DFT results

GeTiO4 in P-6m2, lattice parameters set to GeSiO4 values
functional: DFT-PBEsol
mean bond length between the Ti site and its 4 nearest neighbours: 1.694 angstrom

TiSi2O6 in C2
functional: DFT-PBE
mean bond length between the Ti site and its 4 nearest neighbours: 1.816 angstrom